Q: What does PBEsol give for a substitutional vanadium impurity at the tungsten site (next to 2 Re and 6 W) in monoclinic ReW6 (C2/m) (dopant: V, 8.33%)?
A: The electronic DOS in a window of about ±0.4 eV centered on the Fermi energy is 0.618 states/eV per atom.

Task: estimate the LDA result for a V_Zr^0 center in tetragonal ordered Hf0.5Zr0.5O2 (P-421m) (supercell of 24 atoms) (remark: doubtful: the moment doesn't fit the electron count, so bands are partly filled on this k-mesh).
Answer: net spin magnetic moment per cell 2.458 μ_B and maximum local spin moment 0.630 μ_B

Task: estimate the LDA result for trigonal B3AlN4(11-20) surface (P3m1) (4.0 Å slab).
Answer: E_vac − E_VBM 5.53 eV

Q: What does PBEsol give for a Ga_Ge center in tetragonal CaGeN2 (I-42d) (1 in every 8 substituted)?
A: The lattice parameter a is 5.446 Å, the cell parameter along the c axis is 7.008 Å, the average distance from the impurity site to the 4 nearest atoms is 1.940 Å and the relative change in volume per atom is -0.139 %.

Q: What does PBE give for a N_O center (1-fold site) in tetragonal perovskite PTO (dopant: N, 16.7%) (remark: doubtful: the moment doesn't fit the electron count, so bands are partly filled on this k-mesh)?
A: The net spin magnetic moment per cell is 0.684 μ_B and the maximum local spin moment is 0.340 μ_B.

Task: estimate the PBEsol result for a neutral Si vacancy (next to 3 Mo, 5 Si and 2 W) in WMoSi4 (Cmmm) (36-atom cell).
Answer: average nearest-neighbor outward relaxation at the defect site -0.027 Å and largest displacement of a host atom 0.156 Å

Task: estimate the PBE+D3(BJ) result for the (111) surface of cubic Ag2O (Pn-3m) (8.2 Å film).
Answer: calculated Eg^dir 0.603 eV
As measured, bulk Ag2O (Pn-3m) has a band gap of 1.46 eV.

Task: estimate the MACE-MPA-0 (machine-learned potential) result for a two-dimensional crystal of trigonal ScGe2SbSe5 (P3m1) (1L nanosheet) (remark: doubtful: it includes the strain energy of another functional's geometry).
Answer: ΔEf -0.62 eV per atom